Computed values

- Mo6Nb in No. 166, (0001) surface, d_slab = 6.4 Å: LDA work function Φ 3.70 eV